Q: What does r2SCAN+rVV10 give for Mo2 S6 Ti1 (space group P-31m)?
A: The average volume per atom is 18.1 A^3/atom.

Q: What does MACE-MPA-0 (machine-learned potential) give for Ge3AsO4F3 (space group R3)?
A: The average volume per atom is 18.6 A^3/atom.